Simulation summary

* Pa (I4/mmm, tetragonal), (110) surface plane, terminated by Pa over Pa: DFT-r2SCAN mean in-plane tensile surface stress 2.1 N/m
* Au2Mg (Cmcm, orthorhombic), (131) surface plane, terminated by Au2Mg over Au2Mg: DFT-r2SCAN electron work function 4.52 eV